DFT results

When Sr4SmAsS4 (I4/m, No. 87) is calculated with PBEsol with ACBN0's U's (remark: 4f levels left out), the calculated ACBN0 band gap is 1.57 eV.